Formula & Space group & Case & Method & Remark & Substitution energy [eV] \\
\hline
GaAl$_{5}$As$_{6}$ (gallium aluminum arsenide) & Cm & silicon substituting for arsenic (site 2 of 6), 1 in every 18 substituted & MACE-MPA-0 (machine-learned potential) & - & 1.59 \\
half-Heusler ZrPdSn & - & indium substituting for tin, 1 in every 8 substituted & r2SCAN & - & 0.94 \\
Ag & Fm-3m & Fe substituting for Ag, 1 in 27 & PBEsol & doubtful & 1.41 \\
intermetallic BaSrBi$_{6}$ & P4/mmm & calcium substituting for barium, 1 in every 4 substituted & PBE & doubtful: it includes the strain energy of another functional's geometry & 0.50 \\